With PBEsol+DMFT, we obtain for VRuCoNi (Pmmm) a largest lasting moment of a d shell in the paramagnet of 0.515 μB, a largest instantaneous moment of a d shell of 1.853 μB and a mass enhancement of the quasiparticles of 1.662. With PBEsol+DMFT, we obtain for L12 FePd3 (Pm-3m) a largest lasting moment of a d shell in the paramagnet of 2.991 μB and a largest instantaneous moment of a d shell of 3.100 μB. Calculations on Sc2IrCoGa4 (Amm2) with PBEsol+DMFT yield a largest lasting moment of a d shell in the paramagnet of 0.209 μB, a largest instantaneous moment of a d shell of 1.406 μB and a mass enhancement of the quasiparticles of 1.137. Calculations on MnNi2As (P4/mmm) with PBEsol+DMFT yield a largest lasting moment of a d shell in the paramagnet of 3.254 μB and a largest instantaneous moment of a d shell of 3.467 μB. Calculations on LuNi3Si2 (P6/mmm) with PBEsol+DMFT yield a largest lasting moment of a d shell in the paramagnet of 0.077 μB, a largest instantaneous moment of a d shell of 0.998 μB and a mass enhancement of the quasiparticles of 1.195. Calculations on TiMn (P4/nmm) with PBEsol+DMFT yield a largest lasting moment of a d shell in the paramagnet of 0.284 μB, a largest instantaneous moment of a d shell of 2.011 μB and a mass enhancement of the quasiparticles of 1.289. With PBEsol+DMFT, we obtain for epsilon-titanium monoxide a largest lasting moment of a d shell in the paramagnet of 0.045 μB, a largest instantaneous moment of a d shell of 1.475 μB and a mass enhancement of the quasiparticles of 1.219. Calculations on 1T-molybdenum(IV) sulfide (at 2 GPa) with PBEsol+DMFT yield a largest lasting moment of a d shell in the paramagnet of 0.105 μB, a largest instantaneous moment of a d shell of 1.766 μB and a mass enhancement of the quasiparticles of 1.090. Calculations on antiperovskite tetracobalt nitride (at 12 GPa) with PBEsol+DMFT yield a largest lasting moment of a d shell in the paramagnet of 1.661 μB and a largest instantaneous moment of a d shell of 1.887 μB. With PBEsol+DMFT, we obtain for Mg3MnO4 (Pmmm) (+1.6% biaxial strain in the (010) plane, other dimensions held) a largest lasting moment of a d shell in the paramagnet of 4.836 μB and a largest instantaneous moment of a d shell of 4.852 μB. Calculations on MnPd2PtNi4 (P4/mmm) with PBEsol+DMFT yield a largest lasting moment of a d shell in the paramagnet of 3.837 μB and a largest instantaneous moment of a d shell of 3.949 μB. With PBEsol+DMFT, we obtain for ZrVS3Se (Pm) (+1.5% uniaxial strain along [010], other dimensions held) a largest lasting moment of a d shell in the paramagnet of 1.061 μB, a largest instantaneous moment of a d shell of 1.954 μB and a mass enhancement of the quasiparticles of 1.945. With PBEsol+DMFT, we obtain for CrRh12Zn3 (P4/mmm) a largest lasting moment of a d shell in the paramagnet of 1.121 μB, a largest instantaneous moment of a d shell of 2.374 μB and a mass enhancement of the quasiparticles of 1.367. With PBEsol+DMFT, we obtain for Ni3GeSe4 (Amm2) a largest lasting moment of a d shell in the paramagnet of 0.325 μB, a largest instantaneous moment of a d shell of 1.070 μB and a mass enhancement of the quasiparticles of 1.911. Calculations on TiW2AlC2 (P63/mmc) with PBEsol+DMFT yield a largest lasting moment of a d shell in the paramagnet of 0.068 μB, a largest instantaneous moment of a d shell of 1.513 μB and a mass enhancement of the quasiparticles of 1.011. With PBEsol+DMFT, we obtain for Hf2Rh6C (Fm-3m) a largest lasting moment of a d shell in the paramagnet of 0.093 μB, a largest instantaneous moment of a d shell of 1.256 μB and a mass enhancement of the quasiparticles of 1.147.